Simulation summary

formula; space group; system; functional; remark; computed largest energy gap near the Fermi level [eV]
AgF6PtRb; P312, trigonal; O on the F site, x_O = 5.56%; DD-r2SCANH; doubtful; 5.656